Calculated properties

r²SCAN+rVV10 gives the reaction Mo(CO)6 → MoC6O6(NH2)* (in which the surface's Si-N bond parts, with what it took from the surface in brackets) on α-cristobalite SiO2(101) surface with 4.9 NH2 groups per nm² (1.63 nm² surface unit cell) (remark: the slab has a lower form; the surface is metastable, as it has a lower form) an atoms-in-molecules (AIM) charge of the reacting Si atom at the transition state of 3.32 e, an atoms-in-molecules (AIM) charge of the reacting N atom at the transition state of -1.31 e, an atoms-in-molecules (AIM) charge of the reacting C atom at the transition state of 0.88 e and an atoms-in-molecules (AIM) charge of the reacting O atom at the transition state of -1.32 e.